Simulation summary

| Formula | Case | Method | Remark | Core-level Ru 3d5/2 binding-energy shift (relative to the substrate's own line) [eV] |
|---|---|---|---|---|
| clean RuAl(110) surface | surface Ru atom (bonded to H, 6 Al and 4 Ru; level with the adsorbate-free surface's top heavy atom; one of 3 alike) beside reacted SiH3(NEt2) (split into C4H11NSi (on Al and Ru) and 2 × H (on Ru)), coverage 1.00 per nm² | PBEsol ΔSCF on r2SCAN+rVV10 geometries | its lab check passed, but had no case like this; other products may be lower | -0.03 |